Calculated properties

formula  symmetry  theory  result
F₄KPd  Cmcm  r2SCAN  K 3p orbital occupancy per atom 6.0; K 3p-band center vs. VBM (occupied states) -11.42 eV; Pd 4d orbital occupancy per atom 7.9; Pd 4d-band center vs. VBM (occupied states) -3.11 eV; F 2p orbital occupancy per atom 5.6; F 2p-band center vs. VBM (occupied states) -4.00 eV
Ag₂CaIn₅  Immm  r2SCAN  Ag 4d orbital occupancy per atom 9.8; occupied Ag 4d band center relative to the Fermi level -5.55 eV; In 5s orbital occupancy per atom 1.2; occupied In 5s band center relative to the Fermi level -5.51 eV; In 5p orbital occupancy per atom 2.2; occupied In 5p band center relative to the Fermi level -3.31 eV